DFT results

MgBe$_{3}$Se$_{4}$ (space group P6$_{3}$mc) by r²SCAN → conduction-band effective mass 0.50 m_0
half-Heusler HfRhAs (space group F$\bar{4}$3m) by r²SCAN (remark: doubtful: two programs disagree under PBEsol) → conduction-band effective mass 0.22 m_0
CdHgZn$_{4}$S$_{2}$Te$_{4}$ (space group C222) by LDA (remark: doubtful: the gap is so narrow that the bands may be inverted) → conduction-band effective mass 0.04 m_0
Na$_{6}$O$_{2}$S (space group P$\bar{3}$1m) by mTASK → conduction-band effective mass 0.48 m_0
PbHg$_{4}$Se$_{5}$ (space group Imm2) by r²SCAN → conduction-band effective mass 0.49 m_0
Mg2AgInTe4 (space group I-42m) by HSE06 → conduction-band effective mass 0.16 m_0
K2CaZnF6 (space group Fm-3m) by r²SCAN → conduction-band effective mass 0.54 m_0
NaPbIrH$_{6}$ (space group P3m1) by r²SCAN → conduction-band effective mass 0.65 m_0
Sc$_{2}$GeSe$_{4}$ (space group C2/m) by r²SCAN (remark: doubtful) → conduction-band effective mass 0.80 m_0
AgCdAsS$_{4}$ (space group I$\bar{4}$) by PBEsol → conduction-band effective mass 0.19 m_0
CsHgInBr$_{6}$ (space group P312) by PBEsol → conduction-band effective mass 0.46 m_0
In2Al2PSb2As (space group C2) by LDA → conduction-band effective mass 0.07 m_0
Pb2CdSSe2 (space group Imm2) by r²SCAN (remark: doubtful) → conduction-band effective mass 0.23 m_0
Cd$_{2}$HgS$_{2}$Te (space group P3m1) by HSE06 (remark: doubtful: the gap is so narrow that the bands may be inverted) → conduction-band effective mass 0.06 m_0
BaAg$_{2}$Te$_{2}$ (space group P$\bar{3}$m1) by PBEsol → conduction-band effective mass 0.10 m_0
Lu$_{2}$Sc$_{2}$S$_{3}$O$_{4}$ (space group Amm2) by optB86b-vdW → conduction-band effective mass 0.37 m_0
ZrSnPtS$_{6}$ (space group P3m1) by LDA → conduction-band effective mass 0.52 m_0
K3RbI4Br2Cl2 (space group P1) by MGGAC (remark: doubtful) → conduction-band effective mass 1.09 m_0
Al$_{3}$GaPSb$_{3}$ (space group Amm2) by HSE06 → conduction-band effective mass 0.10 m_0
CaPbZr$_{2}$O$_{6}$ (space group Imm2) by PBEsol → conduction-band effective mass 0.56 m_0
MgCd$_{3}$ZnTe$_{5}$ (space group R3m) by LDA → conduction-band effective mass 0.07 m_0
BaSrBr2I2 (space group Imma) by PBEsol → conduction-band effective mass 0.48 m_0
CuAl$_{3}$As$_{2}$Se$_{2}$ (space group P$\bar{4}$m2) by PBEsol → conduction-band effective mass 0.12 m_0
SnHfS$_{4}$ (space group R3m) by r2SCAN+D3(BJ) → conduction-band effective mass 1.36 m_0